Formula, Symmetry, Theory, Result
calcium iron nitride (Ca3Fe2N4), No. 44, r²SCAN and HSE06, elastic stiffness C11 132 GPa; elastic stiffness C12 68.7 GPa; elastic stiffness C13 32.3 GPa; elastic stiffness C22 191 GPa; elastic stiffness C23 75.6 GPa; elastic stiffness C33 96.6 GPa
O7Si2SnZr, No. 5, r2SCAN, elastic stiffness C11 280 GPa; elastic stiffness C12 64.0 GPa; elastic stiffness C13 96.0 GPa; elastic stiffness C22 149 GPa; elastic stiffness C23 102 GPa; elastic stiffness C33 197 GPa
Ca3Al3TaSi2O14 (calcium tantalum aluminum silicate), No. 150, r2SCAN, elastic stiffness C11 165 GPa; elastic stiffness C12 74.8 GPa; elastic stiffness C13 80.8 GPa; elastic stiffness C33 241 GPa; elastic stiffness C44 51.5 GPa; elastic stiffness C14 -1.2 GPa
Ba3Fe2Ge4O14, No. 5, r²SCAN+U and HSE06, elastic stiffness C44 50.1 GPa; elastic stiffness C55 47.8 GPa; elastic stiffness C66 30.6 GPa; elastic stiffness C15 6.5 GPa; elastic stiffness C25 -20.9 GPa; elastic stiffness C35 2.9 GPa
Sn3W(PO4)6, R3, r2SCAN, elastic stiffness C11 121 GPa; elastic stiffness C12 16.4 GPa; elastic stiffness C13 41.7 GPa; elastic stiffness C33 78.9 GPa; elastic stiffness C44 43.0 GPa; elastic stiffness C14 -7.3 GPa
AgAlGeS4, I-4, r2SCAN, elastic stiffness C11 59.3 GPa; elastic stiffness C12 21.8 GPa; elastic stiffness C13 37.2 GPa; elastic stiffness C33 57.1 GPa; elastic stiffness C44 26.3 GPa; elastic stiffness C66 22.0 GPa
hafnium titanium sulfide (HfTiS6), No. 6, r²SCAN+rVV10 and r²SCAN, elastic stiffness C11 115 GPa; elastic stiffness C12 22.8 GPa; elastic stiffness C13 10.9 GPa; elastic stiffness C22 170 GPa; elastic stiffness C23 17.6 GPa; elastic stiffness C33 55.7 GPa
Sn2P2S6 (tin hypothiodiphosphate), No. 7, r2SCAN, elastic stiffness C46 0.7 GPa
barium arsenide (BaAs), No. 189, r²SCAN+rVV10 and r²SCAN, elastic stiffness C11 59.3 GPa; elastic stiffness C12 30.2 GPa; elastic stiffness C13 26.6 GPa; elastic stiffness C33 57.4 GPa; elastic stiffness C44 23.7 GPa
CdGa4As4Se, R3m, r2SCAN, elastic stiffness C11 125 GPa; elastic stiffness C12 39.0 GPa; elastic stiffness C13 34.1 GPa; elastic stiffness C33 143 GPa; elastic stiffness C44 31.8 GPa; elastic stiffness C14 -10.2 GPa
Zr3Pd4Bi4, I-42m, r2SCAN, elastic stiffness C11 142 GPa; elastic stiffness C12 80.7 GPa; elastic stiffness C13 78.4 GPa; elastic stiffness C33 141 GPa; elastic stiffness C44 42.6 GPa; elastic stiffness C66 49.0 GPa
AlGeLi3O5, No. 33, r2SCAN, elastic stiffness C11 162 GPa; elastic stiffness C12 58.1 GPa; elastic stiffness C13 49.9 GPa; elastic stiffness C22 137 GPa; elastic stiffness C23 49.6 GPa; elastic stiffness C33 157 GPa
Pb2ZrTiO6 (lead zirconate titanate 50/50), No. 8, r2SCAN, elastic stiffness C44 72.6 GPa; elastic stiffness C55 64.3 GPa; elastic stiffness C66 10.5 GPa; elastic stiffness C15 -6.0 GPa; elastic stiffness C25 8.8 GPa; elastic stiffness C35 23.7 GPa
AlNOZn, No. 29, r2SCAN, elastic stiffness C11 307 GPa; elastic stiffness C12 128 GPa; elastic stiffness C13 103 GPa; elastic stiffness C22 304 GPa; elastic stiffness C23 104 GPa; elastic stiffness C33 315 GPa
scandium aluminum nitride (ScAl3N4), No. 8, r2SCAN, elastic stiffness C11 296 GPa; elastic stiffness C12 122 GPa; elastic stiffness C13 120 GPa; elastic stiffness C22 341 GPa; elastic stiffness C23 125 GPa; elastic stiffness C33 331 GPa
orthorhombic gallium iron oxide, No. 33, r²SCAN+U and HSE06, elastic stiffness C11 318 GPa; elastic stiffness C12 150 GPa; elastic stiffness C13 135 GPa; elastic stiffness C22 288 GPa; elastic stiffness C23 142 GPa; elastic stiffness C33 281 GPa
yttrium gold selenide (YAuSe2), No. 31, r²SCAN+rVV10 and r²SCAN, elastic stiffness C11 70.7 GPa; elastic stiffness C12 42.7 GPa; elastic stiffness C13 35.3 GPa; elastic stiffness C22 69.8 GPa; elastic stiffness C23 52.3 GPa; elastic stiffness C33 71.2 GPa
indium gallium phosphide (In7GaP8), No. 216, r²SCAN+rVV10 and r²SCAN, elastic stiffness C11 104 GPa; elastic stiffness C12 57.1 GPa; elastic stiffness C44 47.7 GPa
intermetallic Ca2MgBi2, No. 36, r²SCAN+rVV10 and r²SCAN, elastic stiffness C11 87.3 GPa; elastic stiffness C12 29.7 GPa; elastic stiffness C13 24.6 GPa; elastic stiffness C22 65.4 GPa; elastic stiffness C23 20.6 GPa; elastic stiffness C33 30.1 GPa
AgScP2O7, C2, r2SCAN, elastic stiffness C44 69.3 GPa; elastic stiffness C55 75.7 GPa; elastic stiffness C66 29.7 GPa; elastic stiffness C15 -18.9 GPa; elastic stiffness C25 28.9 GPa; elastic stiffness C35 16.2 GPa
calcium molybdenum oxide (Ca2MoO5), No. 5, r2SCAN, elastic stiffness C11 125 GPa; elastic stiffness C12 53.5 GPa; elastic stiffness C13 55.6 GPa; elastic stiffness C22 98.0 GPa; elastic stiffness C23 65.5 GPa; elastic stiffness C33 171 GPa
orthorhombic AGS, -, r2SCAN, elastic stiffness C44 21.0 GPa; elastic stiffness C55 17.5 GPa; elastic stiffness C66 19.0 GPa
O14P2Pb3WZn3, No. 150, r2SCAN, elastic stiffness C11 122 GPa; elastic stiffness C12 57.9 GPa; elastic stiffness C13 67.0 GPa; elastic stiffness C33 143 GPa; elastic stiffness C44 29.6 GPa; elastic stiffness C14 0.0 GPa
beta-NaFeO2-type lithium gallium sulfide, -, r2SCAN, elastic stiffness C11 84.1 GPa; elastic stiffness C12 37.5 GPa; elastic stiffness C13 25.1 GPa; elastic stiffness C22 70.3 GPa; elastic stiffness C23 27.8 GPa; elastic stiffness C33 92.2 GPa